DFT results

* Pu3Co [No. 63]: r²SCAN computed band gap with SOC 0.00 eV